Computed values

Compound  Space group  System  Functional  Electron affinity [eV]
CaZrO3  Cmcm, No. 63  (010) surface plane, 10.3 Å thick film  r2SCAN+D3(BJ)  1.0